the product-side complex on the gas-phase pathway from Al(CH3)3 + SiCl(OSiH3)3 to Al(CH3)2Cl + Si(CH3)(OSiH3)3 (singlet; second reactant: a molecular model of a chloride; surface modeled: silica) was studied in ωB97X-D3(BJ), where its distance between the Si and C atoms that become bonded in the reaction equals 1.83 Å and its Si-C Mayer bond order (bond formed by the reaction) equals 1.26. the gas-phase dissociative ionization e⁻ + SnCl2(NMe2) → SnCl2 + NMe2⁺ + 2 e⁻ was studied in PBE0-D3(BJ)//ωB97X-D3(BJ) (remark: not checked against measurements; a ground state's spin is unsure; the ion is taken intact, though it has a lower isomer), where its 0 K thermochemical limit for the reaction equals 9.74 eV. Interstitial F (F_i) in germanium-I (at the measured lattice, charge -1, atom: Ge with 4 Ge at 2.45 to 2.47 Å, 4.8 Å from the defect) was studied in PBEsol ΔSCF on r²SCAN geometries (remark: such values missed their lab check; one k-point can split like atoms by about 0.3 eV), where its binding-energy shift of the Ge 2p photoemission peak from its position in the defect-free material equals -0.30 eV. Within rev-vdW-DF2//r²SCAN+rVV10, H2 adsorbed on a full inhibitor layer of methanesulfonic acid (bound by MeSO3H → CH3SO3* + ½ H2; 5.4 per nm²) on Cu(111) (clean surface) (1.48 nm² surface unit cell) (remark: r2SCAN+rVV10 missed its lab check on layers' densities and losses) is found to have a molecular ΔE_ads (negative for binding) of 0.12 eV. Within ωB97M-V//r²SCAN+rVV10, tricarbonyl(2,3-dimethylbutadiene)ruthenium adsorbed on a full inhibitor layer of acetic acid (bound by AcOH + OH* → C2H3O2* + H2O; 3.4 per nm²) on amorphous SiO2 with 4.1 OH/nm² (1.45 nm² surface unit cell) (remark: not checked against measurements; one patch of a glass that a learned potential made; the slab has a lower form) is found to have a molecular ΔE_ads (negative for binding) of -0.84 eV. Within rev-vdW-DF2 on r²SCAN+rVV10 geometries, the reaction Hf-O + HF → Hf-F + H-O of one molecule with one Hf-O bond in amorphous Hf2Si2O5N2 network (at one 1.89 Å bond picked as typical, with the attacked Hf bonded to 3 O and 2 N, and the leaving O to 1 Si and 1 Hf at an angle of 157° to the bond) (remark: barely checked against measurements; a learned potential made the glass; probably about 0.2 eV too low, to judge by coupled cluster on molecules; the search is unsure in glasses with a metal; the attacked bond doesn't fully break) is found to have a barrier height ΔE‡ relative to the infinitely separated molecule and glass of 0.55 eV and a transition-state energy above the molecule's lowest state beside the bond of 1.05 eV. interstitially incorporated Pb in amorphous Si3N4 (net charge 0, mean of per-cell minimum-energy sites) was studied in r2SCAN (remark: this method missed its lab check; a learned potential made the glass; the guest binds to a flaw of the glass in some cells), where its nearest-neighbor distance of Pb equals 2.37 Å. Within harmonic transition-state theory on rev-vdW-DF2, the reaction Ta(NH2)Cp(CO)* → Ta(NH2)(Cp)* + CO* on N-terminated ε-TaN(10-11) (remark: this method missed its lab check on barriers) is found to have a base-10 logarithm of the forward reaction rate constant in s⁻¹ at 200 °C of -4.1, a base-10 logarithm of the forward reaction rate constant in s⁻¹ at 300 °C of -1.1, a base-10 logarithm of the forward reaction rate constant in s⁻¹ at 400 °C of 1.1 and a log10 of the reverse reaction rate per site in s⁻¹ at unit coverages and 300 °C of 5.1. A Ru atom (in C10H9Ru; bonded to 10 C) of reacted RuCp2 (split into C10H9Ru (on Co) and H (on Co)) on bare Co(0001) slab (coverage 1.19 × 10¹⁴ cm⁻²) was studied in r²SCAN+rVV10 (remark: other products may be lower), where its shortest Ru–C bond length equals 2.16 Å, its max. Ru-C bond distance equals 2.23 Å and its height z (z = 0 at the top heavy atom of the adsorbate-free surface) equals 3.4 Å. Within ωB97M(2)//PBE0-D3(BJ), the gas-phase reaction Zr(CF3)(OMe)3 → Zr(OMe)3 + CF3 (remark: not checked against measurements) is found to have a bond strength as the dissociation enthalpy at T = 298 K of 313.5 kJ/mol. The ligand transfer F* + BBr3 → Br* + BFBr2, which hands Br to a top Hf atom (originally bonded to 5 F and 3 O) on fluorinated monoclinic HfO2(-111), with 18.3 F per nm² (1.31 nm² cell) was studied in RPBE//r²SCAN+rVV10 (remark: not checked against measurements; a surface atom is also pulled from its site; the starting site has a lower form; the surface is metastable, as it has a lower form), where its reaction energy to the adsorbed products, referenced to the separated reactants, excluding desorption equals -0.26 eV. Within scalar-relativistic PBE0, a neutral Ga atom interacting with a neutral As atom in vacuum (energy: CM frame, scattering: classical, potential: repulsive part, state: lowest found) (remark: not checked against measurements) is found to have a momentum transfer cross-section σmt at a collision energy of 100 eV of 3.69 Å², a momentum transfer cross-section σmt at a collision energy of 300 eV of 2.34 Å², a momentum transfer cross-section σmt at a collision energy of 1000 eV of 1.32 Å² and a momentum transfer cross-section σmt at a collision energy of 3000 eV of 0.678 Å². Within RPBE//rev-vdW-DF2, BO on Rh(211) (remark: the same calculation in rev-vdW-DF2 missed its lab check) is found to have an energy of formation from BH3(g), H2O(g) and H2(g) of -2.24 eV. A F substitutional on O (FO) in alpha-quartz germanium dioxide (charge 0, spin 1/2, about C1 symmetry, nucleus: Ge with 3 O at 1.77 to 1.78 Å, with the most spin) was studied in r²SCAN on HSE06 geometries (remark: this charge is never the stable one), where its ⁷³Ge quadrupolar coupling constant equals -10.9 MHz and its N↑ − N↓ in the atom's Voronoi cell equals 0.471 electrons. Within B2GP-PLYP-D3(BJ)//ωB97X-D3(BJ), the electron-induced dipolar dissociation of gaseous NO3 into O⁻ and NO2⁺ (parent molecule: the neutral radical of the nitrato ligand) (remark: not checked against measurements) is found to have a 0 K thermochemical limit for the reaction of 10.02 eV. the gas-phase reaction Mo(CH2CHCH2)4 → Mo(CH2CHCH2)2 + CH2CHCH2CH2CHCH2 was studied in PBE0-D3(BJ), where its absolute value of the TS imaginary frequency equals 338 cm-1, its shortest Mo-C distance in the transition state (breaking bond) equals 2.421 Å, its longest Mo-C distance in the transition state (breaking bond) equals 2.465 Å and its forming C–C bond length in the transition state equals 1.956 Å.